Q: What does ωB97X-D3(BJ) give for the activated complex in the gas-phase conversion of WF6 and SiH3NHSiH3 into W(N(SiH3)2)F5 and HF (singlet path; second reactant: a molecular model of an imide bridge; surface modeled: silicon nitride)?
A: The H-F distance (forming bond) is 1.03 Å and the H-F Mayer bond order (forming bond) is 0.69.

Task: estimate the ωB97X-D3(BJ) result for the gas-phase protolysis transition state [MoF6···(CH3)3CNH2]‡ leading to Mo((CH3)3CNH)F5 + HF (S = 0 pathway).
Answer: H-F distance (forming bond) 1.03 Å and H-F Mayer bond order (forming bond) 0.70